Calculations on a sheet of ZrSSe with DFT-HSE06 yield a calculated bandgap energy of 1.34 eV.
With optB88-vdW, we obtain for LuInTa2O8 (P2) a calculated bandgap energy of 3.51 eV.
With PBEsol+U, we obtain for cubic zinc cadmium rhodium oxide ZnCdRh₄O₈ (F-43m) a calculated bandgap energy of 0.70 eV.
With PBE0@PBE, we obtain for orthorhombic Cd₄Mg₄S₄Te₃Se (Imm2) a calculated bandgap energy of 2.49 eV.
Calculations on tetragonal aluminum gallium arsenide Al₂GaAs₃ (100) (I-4m2) (4.0 Å thick film) with DFT-HSE06 yield a calculated bandgap energy of 2.50 eV.
Calculations on the (001) surface of CuAuSn (I4/mmm) (12.8 Å film) with DFT-PBE yield a calculated bandgap energy of 0.00 eV.
With DFT-PBEsol, we obtain for a (311)-oriented surface of cubic Sr (strontium) (Im-3m) (5.1 Å thick film) a calculated bandgap energy of 0.00 eV. In the lab, bulk Sr (fcc, Fm-3m) shows a band gap of 0 eV (a metal, no gap).
With DFT-r2SCAN, we obtain for ScIn3O6 (Cm) a calculated bandgap energy of 2.44 eV.